Experiment gives Rh (Fm-3m) a shear modulus of 153 GPa, a Young's modulus of 379 GPa (fcc), a C11 of 413 GPa (single crystal), a C12 of 194 GPa (fcc, 300 K), a C44 of 184 GPa (single crystal) and a Poisson's ratio of 0.26 (fcc).
Q: What does MACE-MPA-0 (machine-learned potential) give for fcc Rh?
A: The Hill shear modulus is 149.2 GPa, the Hill-averaged Young's modulus is 383.6 GPa, the elastic stiffness coefficient c11 is 441.1 GPa, the elastic stiffness coefficient c12 is 225.9 GPa, the elastic stiffness coefficient c44 is 185.8 GPa and the isotropic Poisson ratio (VRH) is 0.285.

Q: What does EAM (force field) give for Fe5Cu3 (space group R-3m)?
A: The Hill shear modulus is 33.11 GPa, the Hill-averaged Young's modulus is 91.32 GPa, the elastic stiffness coefficient c11 is 207.6 GPa, the elastic stiffness coefficient c12 is 95.39 GPa, the elastic stiffness coefficient c13 is 73.63 GPa and the elastic stiffness coefficient c33 is 233.5 GPa.

Task: estimate the PBEsol result for the lithium sodium bismuth selenide LiNaBi2Se4 (space group P2/m).
Answer: Hill shear modulus 22.96 GPa, Hill-averaged Young's modulus 57.51 GPa, isotropic Poisson ratio (VRH) 0.252, isotropic aggregate VP 3.306 km/s and polycrystalline transverse sound velocity 1.902 km/s

Q: What does AM05+U give for half-Heusler LuNiSb?
A: The Hill shear modulus is 65.20 GPa, the Hill-averaged Young's modulus is 162.5 GPa, the elastic stiffness coefficient c11 is 213.9 GPa, the elastic stiffness coefficient c12 is 52.93 GPa, the elastic stiffness coefficient c44 is 56.60 GPa and the isotropic Poisson ratio (VRH) is 0.246.